formula & system & theory & remark & result \\
\hline
InGaZnO$_{4}$ in a low-density amorphous state at 5.24 g/cm³ & In atom (with a share of the trapped electrons; neighbours O at 2.08, 2.16 and 2.22 Å; nearest metal In at 2.86 Å; 2.65 Å from the defect) at interstitial H (charge -1; as a hydroxyl; nearest metals Zn at 2.4 Å, In at 2.6 Å, In at 3.0 Å, Ga at 3.2 Å and Ga at 3.2 Å) & LAK on r²SCAN geometries & such values missed their lab check, which had only other elements; a learned potential made the glass; metals trap two of the electrons, and in HSE06 such forms are almost never as stable as charge +1; includes a lasting rearrangement of the glass & quadrupole coupling constant C_Q of ¹¹⁵In -379 MHz; quadrupolar asymmetry parameter η$_{Q}$ 0.54 \\
amorphous InGaZnO_x (In/Ga/Zn molar ratio 10/1/1) & In atom (bonded to 5 O; to 6 O without the defect; 2.30 Å from the defect) at an O vacancy (charge 0; the missing O was bonded to 4 In; nearest metals In at 1.9 Å, In at 2.1 Å, In at 2.3 Å, In at 2.3 Å and In at 3.4 Å) & HSE06 on r²SCAN geometries & such values missed their lab check, which had only other elements; a learned potential made the glass & quadrupole coupling constant C_Q of ¹¹⁵In 292 MHz \\